Computed values

- a-HfO2 on a-SiO2, O atom (bonded to 3 Hf at 2.04 to 2.11 Å; 4.2 Å from the defect's centre; 1.6 Å into the amorphous HfO2 from the interface) at interstitial H (charge +1; 4.6 Å into the amorphous HfO2 from the interface) in a stack: HSE06 hybrid DFT (remark: one small model of the interface) q_IAO(O) in the ground state -0.76 e
- freestanding Hf0.5Zr0.5O2 membrane with (101) faces and 8 cation layers, derived from the polar oIII polymorph (Pca2_1), P ∥ c, alternating Hf/Zr planes, 1 × (OH⁻ on the P+ face, H⁺ on the P− face) adsorbed per 37 Å²: r²SCAN+rVV10 (remark: not checked against measurements) CN_eff (cation layer 1 from the polarization's positive face) 5.2, CN_eff (cation layer 2 from the polarization's positive face) 6.8, CN_eff (cation layer 3 from the polarization's positive face) 6.8, CN_eff (cation layer 4 from the polarization's positive face) 6.7, CN_eff (cation layer 5 from the polarization's positive face) 6.8, CN_eff (cation layer 6 from the polarization's positive face) 6.8
- (101) surface of α-cristobalite SiO2 with an areal chlorine density of 4.9 nm⁻², reaction Cl* + SiMe3(NMe2) → NMe2* + SiMe3Cl (SiMe3(NMe2) = (dimethylamino)trimethylsilane), 1.63 nm² periodic slab, gas held at 10 Pa: transition-state theory on r²SCAN+rVV10 (remark: this method missed its lab check on sticking probabilities) log10 of the net turnover frequency in s⁻¹ at 150 °C, neglecting competing reactions -19.1, log10 of the net turnover frequency in s⁻¹ at 250 °C, neglecting competing reactions -16.1, log10 of the net turnover frequency in s⁻¹ at 350 °C, neglecting competing reactions -14.0, log10 of the net turnover frequency in s⁻¹ at 450 °C, neglecting competing reactions -12.5
- freestanding (-111)-oriented monoclinic HfO2 (P21/c) thin film with a thickness of 5 cation layers, O → 2 F substitution, 4 per 44 Å² on each side: r²SCAN on r²SCAN+rVV10 geometries (remark: not checked against measurements) surface energy per unit area (mean of both faces, relative to the crystal and free HF and H2O at 0 K) -1.1 J/m2, ΔE vs. bulk m-phase (P21/c) and free HF and H2O at 0 K -311.4 meV per cation, total-energy change per oxygen atom of the bare film replaced by 2 F, with uptake of HF and release of H2O (exothermic if negative) -1.637 eV, magnitude of the vacuum-level step across the film 0.00 eV
- Hf(cyclo[CCHCHCHCH]) adsorbed on Si-terminated HfSi(210) (axes b < c < a): rev-vdW-DF2 (remark: this method missed its lab check) formation energy referenced to solid Hf and gas-phase CH4 and H2 4.94 eV
- Br-substituted hydroxylated α-Al2O3(0001), initially 15.3 bridging OH per nm², with 0.7 per nm² of them replaced by Br, surface area of 1.37 nm² per cell: r²SCAN+rVV10 q_Al from Bader analysis before modification, averaged over surface Al that will bond to 1 added Br 2.60 e, avg. Bader partial charge, surface Al carrying 1 added Br, after modification 2.57 e, starting mean length of the surviving Al–O back bonds at surface Al to which 1 added Br will be bonded 1.889 Å, mean d(Al–O) of intact back bonds, post-modification, surface Al with 1 added Br 1.859 Å
- SiCl-covered Si-terminated (10-11) surface of hexagonal MoSi2, in-plane cell area 1.07 nm²: rev-vdW-DF2 φ (coverage 0.9 nm⁻²) 5.13 eV, q_Bader per adsorbate (average, 0.9 nm⁻²) -0.11 e, φ (coverage 1.9 nm⁻²) 5.20 eV, q_Bader per adsorbate (average, 1.9 nm⁻²) -0.12 e, φ (coverage 2.8 nm⁻²) 5.28 eV, q_Bader per adsorbate (average, 2.8 nm⁻²) -0.11 e
- the gas-phase reaction TiCl4 + H2S → TiCl3(SH) + HCl: PBE0-D3(BJ) (remark: not checked against measurements) molar enthalpy of reaction, Δ_rH_m, at 298 K 51.0 kJ mol⁻¹, ΔS_rxn at 298 K and 1 bar 17 J/(mol K)
- hexagonal Hf3Cu4Si2 in P-62m, #189, r2SCAN-relaxed structure: PBEsol + Boltzmann transport with a constant mean free path (remark: the same calculation in r2SCAN missed its lab check; the mean Hall coefficient's sign depends on the scattering that is assumed) ordinary Hall coefficient R_0 at 295 K in a weak field parallel to a (negative for electron-like carriers) -6.82 ×10⁻¹⁰ m³/C, ordinary weak-field Hall coefficient at 295 K with the field along the c axis (negative for electron-like carriers) 4.77 ×10⁻¹⁰ m³/C, ordinary Hall effect (OHE) coefficient averaged over orientations at 295 K (weak field, negative for electrons) -2.95 ×10⁻¹⁰ m³/C
- a shorted capacitor of polar (Pca21) Hf0.5Zr0.5O2 (111) between Ru(0001) electrodes, 6 cation planes thick, ordered alloy, hcp Ru strained to fit the film, abrupt single-domain model, polarization counted from cubic fluorite: PBEsol on r²SCAN+rVV10 geometries (remark: not checked against measurements) electric field across the film thickness (negative when opposing the polarisation) 1.3 MV/cm
- anatase-type TiO2 doped with 1 Ti-site P and 1 O-site N per 8 formula units, most stable of the configurations tested, unstressed, P1 space group, axes in the ideal anatase setting with a ≤ b: r²SCAN+rVV10 (remark: not checked against measurements; includes local shifts around the defects) polar displacement parallel to a averaged over titanium sites 0.070 Å, mean polar off-centring of titanium along the b axis 0.008 Å, site-averaged Ti polar displacement δ_c 0.046 Å
- tetragonal Pd5ZnP in P4/mmm, #123: r2SCAN meta-GGA (remark: not checked against measurements) λ 0.225, λ_tr (∥ a) 0.232, c-axis transport electron–phonon coupling constant 0.244, logarithmic average phonon frequency ω_log 13.1 meV
- gaseous SiBrI3, name: bromotriiodosilane: ωB97M-V//ωB97X-D3(BJ) I 5p AO contribution to the ionized MO (vertical ionization) 100 %, root-mean-square radius of the orbital emptied on vertical ionisation 2.7 Å
- H-doped Σ17(530)[001] symmetric tilt grain boundary in bcc Mo, interstitial, 1.15 solute atoms/nm²: r²SCAN + Landauer transport (remark: this method missed its lab check on pure metals' clean boundaries; may not be converged) excess specific resistance relative to the clean boundary -0.024 fΩ m², AR 0.837 fΩ m², mean electron reflectance 50.0 %, area-normalized Landauer conductance 0.5981 ×10¹⁵ S/m²
- surface decomposition of CH3C(CH3)N* to CH3C(CH2)N* + H* on the Al termination of θ-CuAl2(001): r²SCAN+rVV10//rev-vdW-DF2 (remark: not checked against measurements) reaction energy for separately adsorbed reactants and products 0.13 eV
- surface-bound Al(CH3)Br2 on aluminum-terminated Al3Ta(110): rev-vdW-DF2 (remark: this method missed its lab check) adsorption energy ΔE_ads (exothermic negative) -2.09 eV, formation energy relative to Al(s), HBr(g), CH4(g) and H2(g) -3.60 eV
- orthorhombic Si2N2O in Cmc21, #36, oxygen vacancy defect adjacent to a carbon-on-nitrogen substitution, charge 0, spin 1/2, about C1 symmetry, nucleus: C with 3 Si at 1.81 to 1.84 Å, part of the defect and with the most spin: DD-PBE0 on HSE06 geometries A_iso(¹³C) 59.6 MHz, anisotropic ¹³C HFC A_aniso (A∥ = A_iso + 2A_aniso) 66.1 MHz, N↑ − N↓ in the atom's Voronoi cell 0.793 electrons
- Al(iPr-amd)I2 adsorbed on Al/Co-terminated CoAl(110), iPr-amd: N,N'-diisopropylacetamidinate: optB88-vdW//rev-vdW-DF2 (remark: the same calculation in rev-vdW-DF2 missed its lab check on binding energies; an adsorbate has partly split) Gibbs adsorption energy within the harmonic approximation at 200 °C and 10 Pa -1.97 eV, Gibbs adsorption energy within the harmonic approximation at 300 °C and 10 Pa -1.66 eV, Gibbs adsorption energy within the harmonic approximation at 400 °C and 10 Pa -1.36 eV
- wet-etch step in which aqueous HF2⁻ breaks the Si-O bond of the SiO2 cluster model Si(OH)F2-OSiH3, 3 extra explicit H2O, [etchant] = 1 M, associative alternative to the lowest pathway found: r²SCAN-D4/SMD//B3LYP-D4 (remark: this method missed its lab check) Gibbs free energy of activation ΔG‡ at 25 °C for the greatest climb from the reactants or any previously reached minimum 32.2 kJ mol⁻¹
- P42/nmc-phase ZrO2 whose cation sites are 3.12% Ba and whose O sites are 1.56% vacant, the vacancies compensating the dopant, film constrained in plane to the (111) net of the polar phase, biaxially strained by +2%, own lowest-energy orientation, alloy modeled by one Zr31BaO63 SQS: DFT-LDA (remark: the same calculation in r2SCAN+rVV10 missed its lab check; the tetragonal cell is distorted, and is tetragonal only on average) relative energy (polar Pca2_1 film = 0) -2.2 meV per formula unit
- InGaZnO4 (amorphous, quench rate = 270 K/ps), O atom (bonded to 2 In, 1 Ga and 1 Zn at 1.85 to 2.57 Å), defect-free quenched configuration #6: r²SCAN with semicore states (remark: such values missed their lab check; a learned potential made the glass) electric quadrupole coupling constant C_Q of the O-17 nucleus 2.10 MHz
- the reaction CCHCC* → CHC* + C2* on Si-terminated PtSi(011) (axes b < a < c): harmonic transition-state theory on rev-vdW-DF2 (remark: this method missed its lab check on barriers) log10 k_fwd (s⁻¹) at 200 °C -8.1, log10 k_fwd (s⁻¹) at 300 °C -4.3, log10 k_fwd (s⁻¹) at 400 °C -1.6, log10 of the reverse reaction rate per site in s⁻¹ at unit coverages and 300 °C 6.2
- fcc K, r2SCAN-relaxed structure: HSE06 + Boltzmann transport with a constant mean free path (remark: the same calculation in r2SCAN missed its lab check) ordinary R_H (295 K, B → 0) -4.80 ×10⁻¹⁰ m³/C
- adsorbate-free Si(100) with buckled Si-Si dimers in a p(2×2) arrangement, Si atom (in Cl3Si; bonded to 3 Cl, and to Si of the surface) of reacted SiCl4 (split into Cl3Si (on Si) and Cl (on Si)), 0.85 nm⁻² coverage: PBEsol ΔSCF on r²SCAN+rVV10 geometries (remark: not checked against measurements; other products may be lower) Si 2p3/2 XPS peak shift in binding energy, referenced to Si with 4 bonded Cl neighbours in SiCl4 vapour -2.82 eV